{"compound": "ferroelectric NaNO₂", "measured": "optical gap 3.14 eV (single crystal, 298 K, approximate, optical absorption edge)", "method": "HSE06", "calculated band gap [eV]": 4.48}
{"compound": "AlN", "space_group": "Fm-3m", "system": "-0.5% biaxial strain in the (111) plane", "measured": "unstrained AlN (P63mc): electron mobility 426 cm²/(V s); unstrained AlN (wurtzite, P63mc): hole mobility 14 cm²/(V s) (highest value)", "method": "PBEsol on HSE06 bands with spin–orbit coupling", "electron mobility at 300 K (mean over directions) [cm²/(V s)]": 785.5, "electron mobility at 300 K (in the strained plane, on average) [cm²/(V s)]": 727.0, "electron mobility at 300 K (normal to the strained plane) [cm²/(V s)]": 902.2, "hole mobility at 300 K (mean over directions) [cm²/(V s)]": 91.19, "hole mobility at 300 K (in the strained plane, on average) [cm²/(V s)]": 117.2, "hole mobility at 300 K (normal to the strained plane) [cm²/(V s)]": 39.20}